Computed values

TiCoNiZn (F-43m)
functional: PBEsol+DMFT
computed energy band gap: 0.00 eV

Y6AlN7 (I4/mmm)
functional: DFT-r2SCAN
me*: 0.23 m_0